Crystal, Symmetry, System, Theory, Remark, Result
reaction ZrCp2Cl2* + AlI2* → ZrCp2Cl* + AlClI2* on Al-terminated D023-ZrAl3(110), -, -, harmonic transition-state theory on r²SCAN+rVV10//rev-vdW-DF2, the same calculation in rev-vdW-DF2 missed its lab check on barriers; a lower minimum lies just before the saddle, "log10 of the forward rate constant in s⁻¹ (200 °C, per site at unit coverages) 12.8; log10 of the forward rate constant in s⁻¹ (300 °C, per site at unit coverages) 12.7; log10 of the forward rate constant in s⁻¹ (400 °C, per site at unit coverages) 12.5"
amorphous SiO2 with 4.1 F per nm², -, "etch step (*O)SiF3 + *Si-F → *O-*Si + SiF4(g) (SiF4 leaving, with a neighbour's F; once the site has reacted with 2 HF), at the Si that starts bonded to F at 1.56, F at 1.57, F at 1.57 and O at 1.60 Å, whose 1.60 Å bond breaks, 1.45 nm² cell", HSE06-D3(BJ)//r²SCAN+rVV10, "not checked against measurements; one patch of a glass that a learned potential made; one site of one small amorphous model; the surface is metastable, as it has a lower form", "reaction energy (to the adsorbed products, before desorption) 2.18 eV"
(1̄11)-oriented monoclinic ZrO₂ after surface hydroxylation (4.5 × 10¹⁴ OH/cm² in bridging sites), -, "surface Zr atom (bonded to 6 O, and to F of the adsorbate; 1.6 Å below the adsorbate-free surface's top heavy atom) beside intact adsorbed CHF3, coverage 0.75 × 10¹⁴ cm⁻²", HSE06 ΔSCF on r²SCAN+rVV10 geometries, "its lab check passed, but had no case like this; less sure for a transition metal in a compound", core-level Zr 3d5/2 binding-energy shift (relative to the substrate's own line) -0.18 eV
ferroelectric lithium tantalate, R3c, Re replacing Ta, HSE06 hybrid DFT, -, highest stable charge 2 e
Ga–O bond cleavage in Ga(OH)₂(H₂O)-OGa(OH)₂(H₂O) (a cluster model of Ga₂O₃) by HCl in aqueous solution, -, "microsolvated by 3 additional H2O, c(preassociated etchant) = 1 mol/L, entering ligand first adds to the metal center", ωB97M-V/C-PCM//B3LYP-D4, "this method missed its lab check; the change with temperature is unreliable; the metal has fewer neighbors than in many solids, so may react far more easily than its film; the metal may hold too few waters; ωB97M-V's barriers on metals are below measured ones; forms with a further bridge, which can be much lower, were left out", "log10 of the Eyring rate per bond in s⁻¹ (80 °C, 1 mol/L of preassociated etchant) 9.0"
proton-transfer transition state of the gas-phase ligand exchange RhF₆ + CH₃CH(CH₃)OH → Rh(CH₃CH(CH₃)O)F₅ + HF, -, multiplicity 4, ωB97X-D3(BJ), -, Rh-F distance (breaking bond) 2.34 Å; Rh-F Mayer bond order (breaking bond) 0.30; H-O distance (breaking bond) 3.46 Å; H-O Mayer bond order (breaking bond) 0.00; Rh-O distance (forming bond) 2.93 Å; Rh-O Mayer bond order (forming bond) 0.11
Ge(001)-(2×1):H, -, "neutral N atom on Ge's site, 1.28 nm² surface cell", HSE06-D3(BJ)//r²SCAN+rVV10, r2SCAN+rVV10 missed its lab check; includes a rearrangement of the surface; may include the trapping of the dopant's carrier, segregation energy from the ninth atomic layer to the second atomic layer (negative if favourable) -0.96 eV; segregation energy from the ninth atomic layer to the third atomic layer (between the dimer rows) (negative if favourable) 0.23 eV; segregation energy from the ninth atomic layer to the fourth atomic layer (between the dimer rows) (negative if favourable) 0.13 eV
missing oxygen atom near the interface of o-HfO₂(100) on a-Al₂O₃, -, "o-HfO₂, d = 4.6 Å from interface 2, 3 Hf neighbours", HISS, one site in one model; the same calculation in HSE06 missed its lab check, transition level above valence band of orthorhombic HfO2 (+2/+1) 4.21 eV; transition level above valence band of orthorhombic HfO2 (+1/0) 4.76 eV; transition level above valence band of orthorhombic HfO2 (0/-2) 6.08 eV
Ge(111) covered by 1 ML F (one per top Ge atom), -, "etch step F(g) → F (on the site's own Ge), with none of the surface's bonds parted (the first reaction of F• near the Ge-Ge back bond of (*Ge)2GeF2; once the site has reacted with 1 F2), 1.25 nm² surface cell", r²SCAN+rVV10, an adsorbed atom starts beneath the surface; its electronic state is in doubt, length of the new Ge-F bond in the product 1.78 Å
reactant complex of the gas-phase abstraction Ir(Me-amd)(CO)2 + NH2 → Ir(CH3NC(CH3)NCH2)(CO)2 + NH3, -, "doublet; Me-amd: N,N'-dimethylacetamidinate", r²SCAN-D4//ωB97X-D3(BJ), not checked against measurements, enthalpy at 298 K relative to the separated reactants -52.0 kJ/mol
ZrC, Fm-3m, Rh on Zr's site, r2SCAN meta-GGA, -, Bader charge of Rh 0.47 e; magnetic moment of Rh 0 μB; relaxation volume -5.7 Å³; shortest Rh-C distance 2.35 Å
interstitial H near the interface of orthorhombic HfO2(100) on amorphous SiO2, -, "0.9 Å into the amorphous SiO2 from interface 1, bonded to 1 O at charge +1, bonded to 1 Si at charge -1, Fermi level at the VBM of orthorhombic HfO2, against H2 molecules", r2SCAN meta-GGA, one site in one model; not checked against measurements, formation energy (charge +1) -2.86 eV; formation energy (charge -1) 3.40 eV
"bare θ-TaN(0001), ending in Ta", -, "O atom (in CH3O; bonded to C, and to 3 Ta of the surface) of reacted MeOH (split into CH3O (on Ta) and H (on Ta)), coverage 1.12 × 10¹⁴ cm⁻²", PBEsol ΔSCF on r²SCAN+rVV10 geometries, "its lab check passed, but had no case like this; the surface is metastable, as it has a lower form; other products may be lower", "core-level O 1s binding energy (from the Fermi level, calibrated to one measured line) 532.88 eV"
w-AlN with 25% of the cation sites occupied by Mg and 25% by Zr (dopants filling adjacent c-planes in sequence), -, "stress: 0, cell: Al₂₄Mg₁₂Zr₁₂N₄₈, polarization switching: homogeneous, path: via layered hexagonal", r²SCAN+rVV10, -, mean travel of the anions relative to the cations 1.246 Å; effective charge of an anion over its travel -2.86 e
"single layer SiGeS₂ of SnS type (upper: Si and S, lower: Ge and S)", -, "second-lowest form kept from a search in a 2×2 cell, on the polar form's lattice, space group P1", r²SCAN+rVV10, "not checked against measurements; only roughly relaxed, and may have returned to the polar or another known form", magnitude of the electrostatic potential step across it 0.26 V; thickness between its outer atomic planes 3.17 Å
amorphous InGaZnO₄ quenched at 270 K/ps, -, "In atom (bonded to 5 O; 3.32 Å from the defect) at an O vacancy with one H 4.0 Å away (charge -1; as H on metal; the missing O was bonded to 2 In and 1 Ga; the metals nearest to the vacant site are Zn at 1.7 Å, In at 2.0 Å, In at 2.5 Å, Zn at 3.0 Å and Ga at 3.5 Å)", HSE06 on r²SCAN geometries, "such values missed their lab check, which had only other elements; a learned potential made the glass; it may ionize in a larger cell; metals trap two of the electrons, and in HSE06 such forms are almost never as stable as charge +1", quadrupole coupling C_Q of ¹¹⁵In 234 MHz